Compound & Symmetry & Case & Functional & Remark & Result \\
\hline
sapphire (Al$_{2}$O$_{3}$) & - & Ca–C complex ($\mathrm{Ca_{Al}}$–$\mathrm{C_{Al}}$), charge +1, spin 1/2, about C1 symmetry, nucleus: Al with 6 O at 1.84 to 1.97 Å, 3.85 Å from the atom with the most spin & PBEsol on HSE06 geometries & a lower, rearranged state exists; the sign means little, as η is near 1 & quadrupole coupling eQVzz/h of ²⁷Al 1.91 MHz \\
hexagonal La$_{2}$O$_{3}$ & #164 & Sb replacing La ($\mathrm{Sb_{La}}$), net magnetization 1 μB (q = -1), 0 μB (q = -2), metastable geometry for q = -1 & HSE06 & one charge is never the lowest (negative U) & mass-weighted displacement ΔQ between the charge states (-1/-2) 3.78 amu^½ Å; largest displacement of an atom between the charge states (-1/-2) 0.21 Å \\
(110) surface of tantalum carrying 3.3 Br per nm² on the terrace & - & etch step *TaBr + *Br → TaBr2(g) (the Ta is an adatom, and takes Br from the terrace), surface unit cell of 1.23 nm² & rev-vdW-DF2//r2SCAN+rVV10 & not checked against measurements; its electronic state is in doubt; the open-shell product is less sure & reaction energy (to the separated products) 5.79 eV \\
α-cristobalite SiO$_{2}$(101) surface with 4.9 single silanol groups per nm² & - & Hf atom (in C7H17HfN2O2; bonded to 2 N and 2 O, and to 2 O of the surface) of the adsorbed product of the step O-Hf(NEtMe)3* + HCOOH → O-Hf(NEtMe)2(O2CH)* + HNEtMe (earlier: Hf(NEtMe)4 binds at O-H and loses NEtMe as HNEtMe), areal coverage of 0.61 per square nanometer & r2SCAN ΔSCF on r2SCAN+rVV10 geometries & its lab check passed, but had no case like this; its calibration, in a metal, may not carry over; the product may have lower forms; less sure for a transition metal in a compound & core-level Hf 4f7/2 binding energy (from the vacuum level of the adsorbate-free surface, calibrated to one measured line) 21.86 eV \\
a-InGaO (In:Ga = 3:1) & - & In atom (bonded to 5 O; to 6 O without the defect; 3.43 Å from the defect) at an O vacancy with one H 3.2 Å away (charge -1; as H on metal; the missing O was bonded to 4 In; the metals nearest to the vacant site are In at 1.8 Å, In at 1.8 Å, In at 2.4 Å, In at 3.8 Å and In at 3.8 Å) & r2SCAN & such values missed their lab check, which had only other elements; a learned potential made the glass; metals trap two of the electrons, and in HSE06 such forms are almost never as stable as charge +1 & quadrupole coupling C_Q of ¹¹⁵In 305 MHz; field-gradient asymmetry η 0.83 \\
gaseous TaO2H & - & name: hydridodioxotantalum & G0W0@ωB97X-D3(BJ)//ωB97X-D3(BJ) & not checked against measurements & binding energy of occupied level 7 (counted from the highest, with levels of like energy grouped) 13.3 eV; binding energy of occupied level 8 (counted from the highest, with levels of like energy grouped) 27.3 eV \\
HfZrO$_{4}$ & #7 & Sr replacing Hf ($\mathrm{Sr_{Hf}}$), total spin moment of 2 μB in the +2 charge state and 1 μB in the +1 charge state & HISS & the same atoms are lower as another defect; the host also self-traps holes; such values missed their lab check & vertical photoionization energy (hole release from charge +2) 2.54 eV \\
bare rutile TiO$_{2}$(110) & - & ordered monolayer of the phosphonic acid C11H25O3P (R-PO(OH)2 → RPO3H* + H*, R = undecyl, H* on a surface anion) & BEEF-vdW on rev-vdW-DF2 geometries & not checked against measurements; sensitive to the slab's thickness; a small difference, which magnifies errors; at one density or more, protons moved, so the layer isn't quite the equation's product & reaction energy per added molecule (on going from 2.61 to 3.49 per nm², negative if favourable) -1.8 eV \\
pristine Pt(111) & - & O atom (in CO; bonded to C) of the adsorbed product of the step CCTBA → CO* + C11H10Co2O5* (CCTBA dissociates at its Co-C bond), areal coverage of 0.94 per square nanometer & RPBE ΔSCF on r2SCAN+rVV10 geometries & not checked against measurements; the program warned about the relaxation's electronic state; the product may have lower forms & core-level O 1s binding-energy shift (relative to O bonded to C in gaseous CCTBA, after adding the adsorbate-free surface's work function) -3.40 eV \\
monoclinic HfO$_{2}$ & #14 & Ca replacing Hf ($\mathrm{Ca_{Hf}}$), charge -1, spin 1/2, about C1 symmetry, nucleus: Hf with 7 O at 2.05 to 2.24 Å, 3.84 Å from the atom with the most spin & HSE06 & this charge is never the stable one; the isotropic part lacks core polarization & isotropic ¹⁷⁷Hf hyperfine coupling a -2.59 MHz; axial ¹⁷⁷Hf hyperfine coupling b (A∥ = a + 2b) -0.04 MHz \\
reaction Mo(N(CH3)2)4(g) + 32/13 BH3(g) → Mo(s) + 32/13 BH2N(CH3)2(g) + 8/13 HN(CH3)2(g) + 6/13 N2(g) + 24/13 CH4(g) & - & - & rev-vdW-DF2 & this method missed its lab check, putting depositions too far uphill & electronic reaction energy -6.74 eV; reaction free energy with each gas at 1 bar (200 °C) -7.76 eV; reaction free energy with each gas at 1 bar (300 °C) -8.00 eV; reaction free energy with each gas at 1 bar (400 °C) -8.24 eV \\
Si(100)-(2×1), with one H on each dimer atom & - & band of the bend of SiH bonded to three Si (6 modes per cell) at the reacting site before the step Si-H* + Hf(NEt2)4 → Si-Hf(NEt2)3* + HNEt2, 1.2 nm² cell & rev-vdW-DF2 & not checked against measurements & infrared intensity (per cell, field normal to the surface) 0.6 km/mol \\